{"compound": "(100) NbWMo surface", "space_group": "Fmm2", "system": "6.4 Å film", "method": "MACE-MPA-0 (machine-learned potential)", "surface energy [J/m²]": 3.2}
{"compound": "(001) rock-salt InN surface", "space_group": "Fm-3m", "system": "13.9 Å film", "method": "PET-OMat-S (machine-learned potential)", "surface energy [J/m²]": 0.7}
{"compound": "(100) FeNiB2 surface", "space_group": "I-4m2", "system": "5.9 Å film", "method": "PBE", "surface energy [J/m²]": 2.8}
{"compound": "(010) TiNbGe4 surface", "space_group": "Amm2", "system": "9.3 Å film", "method": "PBE", "surface energy [J/m²]": 1.3}
{"compound": "(001) Ti2CrN3 surface", "space_group": "Immm", "system": "17.5 Å film", "method": "r2SCAN", "remark": "doubtful: it includes the strain energy of another functional's geometry", "surface energy [J/m²]": 2.7}
{"compound": "YCu", "space_group": "Pm-3m", "system": "(110) surface, 7.4 Å film", "method": "PBE", "surface energy [J/m²]": 1.1}
{"compound": "(001) TaNi2 surface", "space_group": "I4/mmm", "system": "3.9 Å film", "method": "PET-OMat-S (machine-learned potential)", "surface energy [J/m²]": 2.4}
{"compound": "(0001) Zr3N2 surface", "space_group": "R-3c", "system": "7.9 Å film", "method": "LDA", "remark": "doubtful: it includes the strain energy of another functional's geometry", "surface energy [J/m²]": 2.7}
{"compound": "(10-10) TiS surface", "space_group": "P6_3/mmc", "system": "11.1 Å film", "method": "PBEsol", "surface energy [J/m²]": 1.3}
{"compound": "(10-10) dhcp Al surface", "system": "9.9 Å film", "method": "LDA", "surface energy [J/m²]": 1.1, "measured": "Al (Fm-3m): mean surface energy = 1.1 J/m² (300 K, approximate)"}
{"compound": "Zr", "space_group": "Fm-3m", "system": "(001) surface, 4.5 Å film", "method": "LDA", "remark": "doubtful: it includes the strain energy of another functional's geometry", "surface energy [J/m²]": 1.5, "measured": "Zr (α (hcp), P63/mmc): mean surface energy = 1.9 J/m²"}
{"compound": "AlN", "space_group": "Fm-3m", "system": "(110) surface, 7.2 Å film", "method": "PBE", "surface energy [J/m²]": 3.2}
{"compound": "GeSb2Te4", "space_group": "R-3m", "system": "(0001) surface, 12.9 Å film", "method": "PBEsol", "surface energy [J/m²]": 0.4}
{"compound": "(010) high-temperature LaBO3 surface", "system": "10.3 Å film", "method": "PBE+D4", "remark": "doubtful: it includes the strain energy of another functional's geometry", "surface energy [J/m²]": 1.2}
{"compound": "(100) rutile GeO2 surface", "space_group": "P4_2/mnm", "system": "11.2 Å film", "method": "PBE+D3(BJ)", "remark": "doubtful: it includes the strain energy of another functional's geometry", "surface energy [J/m²]": 1.1}
{"compound": "(100) ordered Ta0.25Nb0.75N surface", "space_group": "Imm2", "system": "5.9 Å film", "method": "PBE", "remark": "doubtful: it includes the strain energy of another functional's geometry", "surface energy [J/m²]": 2.7}